Calculated properties

According to r²SCAN-D4/SMD//B3LYP-D4, Si–O bond cleavage in water of the SiON model cluster Si(NH2)3–OSiH3 by two equivalents of HF (associative mechanism, 3 additional explicit waters, preformed etchant complex at 1 mol/L) (remark: this method missed its lab check) has a Gibbs energy of the third reaction intermediate (adduct) minus the summed Gibbs energies of the individual reactants at 25 °C of -115.6 kJ/mol, a G(TS4) − G(separated reactants) for Si-O cleavage at 25 °C of -43.8 kJ/mol and a ΔG_PC relative to isolated reactants (T = 25 °C) of -94.7 kJ/mol.